When a (0 1 0) slab of Mg2Zn3S4Se (space group Cm, #8) (3.9 Å film) is calculated with HISS+SOC (remark: doubtful: it includes the strain energy of another functional's geometry), the surface energy σ is 0.44 J m-2.
When Nb2Ru (space group I4/mmm, #139) is calculated with r2SCAN, the atomic volume is 16.5 Å³/atom.
When a (0001) film of MoRu2 (about 13 Å thick, with Fe for the outermost Ru) is calculated with PBEsol, the magnetic moment is 0.83 Bohr magnetons per atom.
When W2AlGaSe8 (space group Cm) is calculated with LDA, the formation energy is -0.41 eV atom⁻¹.
We ran r2SCAN+rVV10 on a (0 0 1) slab of Mn4GeS8 (space group F-43m, #216) (9.3 Å film) and found that its magnetic moment is 1.21 Bohr magnetons per atom.
When a nickel dopant on an iron site (NiFe) in Sr3TiFe2O9 (space group P-3m1, #164) (1 in 6) is calculated with r2SCAN, the density of states N(E) averaged over approximately EF ± 0.4 eV is 0.104 states/eV per atom, the net spin magnetic moment per cell is 20 Bohr magnetons and the largest single-site spin moment (m_max) is 3.207 Bohr magnetons.
We ran HSE03 on neutral antisite calcium on the silicon sublattice (CaSi) in CaCu6Si2 (space group P4/mmm, #123) (36-atom cell) and found that its density of states N(E) averaged over approximately EF ± 0.4 eV is 0.279 states/eV per atom.
We ran SG4 on a phosphorus dopant on a sulfur site (PS) in Zr4CuSe4S4 (space group I-4m2, #119) (1 in 8) and found that its density of states N(E) averaged over approximately EF ± 0.4 eV is 0.239 states/eV per atom.
We ran r2SCAN on KLaFe2O6 (space group P4/mmm, #123) and found that its density of states N(E) averaged over approximately EF ± 0.4 eV is 0.177 states/eV per atom, its electron spin polarization in an energy window around EF is 11.86 % and its largest single-site spin moment (m_max) is 3.308 Bohr magnetons.
When YAgAl4Ge2 (space group R-3m) is calculated with LDA, the density of states N(E) averaged over approximately EF ± 0.2 eV is 0.203 states/eV per atom.
We ran MACE-MPA-0 (machine-learned potential) on a (1 0 0) slab of ordered ZnS0.6Se0.4 (space group Imm2, #44) (7.7 Å film) and found that its surface energy σ is 0.36 J m-2.
When FeCo5Al6 (space group Cmmm) is calculated with r2SCAN-L (remark: doubtful: it includes the strain energy of another functional's geometry), the formation energy is -0.57 eV atom⁻¹.
When AlB2-type ZrB2 is calculated with r2SCAN, the density of states N(E) averaged over approximately EF ± 0.4 eV is 0.100 states/eV per atom.
When a boron dopant on a carbon site (BC) (site 2 of 4) in NaC4N3 (space group P-1, #2) (12.5% B) is calculated with r2SCAN+D4, the calculated HOMO-LUMO energy gap ΔEHL is 0.000 eV.
When a (0 1 0) slab of La2WMoC3 (space group Cm, #8) (3.4 Å film) is calculated with rev-vdW-DF2, the density of states N(E) averaged over approximately EF ± 0.2 eV is 0.737 states/eV per atom.
We ran OFR2 on neutral antisite palladium on the tantalum sublattice (PdTa) in Ta3Pd (space group Pm-3n, #223) (32-atom cell) and found that its density of states N(E) averaged over approximately EF ± 0.4 eV is 0.903 states/eV per atom.
When a sheet of SbSeCl (space group R-3m, #166) (1 layer) is calculated with PBEsol+D3(BJ) (remark: doubtful), the electron affinity is 5.42 eV.
When a (0001) slab of Ti3AsSe3 (space group P63/m, #176) (8.8 Å film) is calculated with LDA, the work function Φ is 4.73 eV.
We ran r2SCAN+D3(BJ) on TaSn2PtSe8 (space group Pm, #6) and found that its average spacing between adjacent layers is 6.078 Å.
We ran LDA on a neutral technetium vacancy (VTc) in CsTcCl6 (space group R-3m, #166) (32-atom cell) and found that its density of states N(E) averaged over approximately EF ± 0.4 eV is 1.169 states/eV per atom.
We ran PBEsol on a (100) film of Mg2Ru2Sn (about 10 Å thick (on the ordered crystal's own axes), with Cd for the outermost Mg) and found that its work function Φ is 4.20 eV.
When a neutral zinc vacancy (VZn) (site 3 of 8) in Zn8S5SeTe2 (space group P3m1, #156) (48-atom cell) is calculated with PBEsol (remark: doubtful), the net spin magnetic moment per cell is 0.460 Bohr magnetons and the largest single-site spin moment (m_max) is 0.048 Bohr magnetons.
When Mg2Rh5CoB2 (space group P4/mbm, #127) is calculated with r2SCAN, the density of states N(E) averaged over approximately EF ± 0.4 eV is 0.404 states/eV per atom, the electron spin polarization in an energy window around EF is -22.72 % and the largest single-site spin moment (m_max) is 2.324 Bohr magnetons.
When K2LaBiSe4 (space group P2/m) is calculated with PBEsol, the Debye characteristic temperature from elastic data is 211.5 K.
When Zr5NbB3C2 (space group C2/m) is calculated with PBEsol, the atomic volume is 14.3 Å³/atom.
We ran PET-OMAD-S (machine-learned potential) on a (1 1 0) slab of V2Rh3 (space group Immm, #71) (8.6 Å film) and found that its surface energy σ is 2.18 J m-2.
We ran HSE06 on a neutral aluminum vacancy (VAl) in AgAlSiTe4 (space group I-4, #82) (35-atom cell, from the pure elements) (remark: doubtful: it includes the strain energy of another functional's geometry) and found that its formation energy E_f is 3.15 eV.
We ran HSE06 on a nickel dopant on a zinc site (NiZn) (next to 4 Au and 4 Rh) in Rh3AuZn4 (space group Pmmm, #47) (1 in 16) and found that its energy of substitution is 1.52 eV.
We ran HSEsol+SOC on a (0 1 0) slab of V5Ge (space group Cmmm, #65) (6.1 Å film) (remark: doubtful: it includes the strain energy of another functional's geometry) and found that its surface energy σ is 3.61 J m-2.
When Sc6P3Sb2Bi (space group C2/m) is calculated with PBEsol, the calculated energy band gap is 0.00 eV.
We ran vdW-DF2 on a (1 0 0) slab of K2NaNbO4 (space group I-4, #82) (5.7 Å film) and found that its calculated Eg^dir is 3.973 eV.
We ran r2SCAN on the (11-20) surface of ScZrN2 (space group R-3m) (4.8 Å film) and found that its mean nearest-neighbour distance is 2.196 Å, its geometric slab thickness excluding atomic radii is 3.031 Å and its shortest interatomic distance d_min is 2.179 Å.